Simulation summary

## PdSnSe3 [C2/m], neutral Pd vacancy, 30-atom cell, from the pure elements
DFT-PBEsol results
remark: doubtful: it includes the strain energy of another functional's geometry
formation energy: 2.05 eV

## ordered Sc0.2In0.4Al0.4N [Cm, no. 8], neutral vacant In site (site 1 of 2), 30 atoms per supercell, pure elements as reference
DFT-r2SCAN results
formation energy: 4.60 eV

## Ga6PSb5 [Pm, no. 6], neutral vacant Sb site (site 2 of 5), 24 atoms per supercell, pure elements as reference
PET-OMat-S (machine-learned potential) results
formation energy: 2.29 eV

## ordered YTlS0.5Se1.5 [P3m1, no. 156], neutral vacant Y site (next to 6 Se), 32 atoms per supercell, pure elements as reference
SevenNet-0 (machine-learned potential) results
formation energy: 6.15 eV

## Fr2ScInCl6 [Fm-3m, no. 225], neutral native Fr interstitial, 30 atoms per supercell, pure elements as reference
DFT-PBEsol results
formation energy: 1.54 eV

## ordered In0.25Ga0.125Al0.625N [Cm, no. 8], neutral vacant N site (site 6 of 8), 32 atoms per supercell, pure elements as reference
DFT-PBEsol results
formation energy: 4.92 eV

## Sr2AgGe2 [C2/m, no. 12], neutral native Ge interstitial, 30 atoms per supercell, pure elements as reference
WC results
remark: doubtful: it includes the strain energy of another functional's geometry
formation energy: 1.23 eV

## Sr2FeAlO6 [P4/mmm, no. 123], neutral vacant O site (next to 1 Al and 1 Fe), 40 atoms per supercell, pure elements as reference
DFT-r2SCAN results
remark: doubtful: it includes the strain energy of another functional's geometry
formation energy: 0.75 eV

## TiGeTe4, neutral Te-on-Ti antisite defect in a sheet, 36 atoms per supercell, pure elements as reference
DFT-HSE06 results
remark: doubtful: it includes the strain energy of another functional's geometry
formation energy: 3.77 eV

## Ni7Cu2 [P-31m, no. 162], neutral vacant Ni site (next to 6 Cu and 6 Ni), 27-atom simulation cell, Ni-rich chemical potentials
DFT-r2SCAN results
formation energy: 1.22 eV

## Zr2Pt3S5Se5 [P3m1], neutral Se interstitial, 45-atom cell, from the pure elements
HSE06+D3(BJ) results
remark: doubtful: it includes the strain energy of another functional's geometry
formation energy: 1.23 eV

## Sc4CNSe2 [P2/m], neutral N-on-C antisite, 32-atom cell, from the pure elements
r²SCAN+SOC results
remark: doubtful: it includes the strain energy of another functional's geometry
formation energy: -1.87 eV

## CoPdAu2In [P3m1, no. 156], neutral Co-on-Au antisite defect (8-fold site), 30 atoms per supercell, pure elements as reference
DFT-PBEsol results
formation energy: 1.29 eV

## Mg3In [P63/mmc, no. 194], neutral Mg-on-In antisite defect, 24-atom simulation cell, In-rich chemical potentials
DFT (LDA) results
remark: doubtful: it includes the strain energy of another functional's geometry
formation energy: 0.50 eV

## Ga4P2AsSb [Pm], neutral Ga-on-As antisite, 32-atom cell, from the pure elements
r²SCAN+D4 results
remark: doubtful: it includes the strain energy of another functional's geometry
formation energy: 1.76 eV

## ordered Sn0.25Ge0.5Si0.25O2 [P2/m, no. 10], neutral vacant Si site, 48 atoms per supercell, pure elements as reference
SevenNet-l3i5 (machine-learned potential) results
formation energy: 13.36 eV

## La2FePdO6 [R-3, no. 148], neutral Fe-on-La antisite defect, 30 atoms per supercell, pure elements as reference
DFT-r2SCAN results
remark: not the ground state
formation energy: 6.91 eV

## ZrNbCAs [P-3m1], neutral As vacancy, 32-atom cell, from the pure elements
optB88-vdW results
remark: doubtful: it includes the strain energy of another functional's geometry
formation energy: 2.79 eV

## In3Ga4P7 [R3m], neutral Ga-on-P antisite (site 7 of 7), 42-atom cell, from the pure elements
MS0 results
remark: doubtful: it includes the strain energy of another functional's geometry
formation energy: 2.54 eV

## In4As3Sb [Pmm2], neutral F interstitial, 32-atom cell, from the pure elements
DFT-r2SCAN results
formation energy: -2.63 eV

## In3BN4 [P-43m, no. 215], neutral H interstitial defect, 64 atoms per supercell, pure elements as reference
optB88-vdW results
remark: doubtful: it includes the strain energy of another functional's geometry
formation energy: 0.02 eV

## CaAsP2 [P-1, no. 2], neutral vacant P site (3-fold site), 32 atoms per supercell, pure elements as reference
DFT-PBEsol results
formation energy: 1.69 eV

## CsAuTe [Pmma, no. 51], neutral Cs-on-Au antisite defect, 24 atoms per supercell, pure elements as reference
vdW-DF-cx results
remark: doubtful: it includes the strain energy of another functional's geometry
formation energy: -1.22 eV

## Cd4Hg2Se5Te [P3m1, no. 156], neutral vacant Te site, 48 atoms per supercell, pure elements as reference
optB88-vdW results
remark: doubtful: it includes the strain energy of another functional's geometry
formation energy: 1.65 eV